First-principles data

amorphous InGaZnO4 of low density (5.24 g/cm³), In atom (bonded to 6 O; 3.84 Å from the defect) at an O vacancy holding one H (charge +1; as H on metal; the missing O was bonded to 2 In, 1 Ga and 1 Zn; nearest metals Ga at 1.8 Å, Zn at 2.0 Å, In at 2.5 Å, In at 3.1 Å and In at 3.7 Å); HSE06 on r2SCAN geometries (remark: such values missed their lab check, which had only other elements; a learned potential made the glass; the sign means little, as η is near 1); ¹¹⁵In nuclear quadrupole coupling constant (C_Q): 230 MHz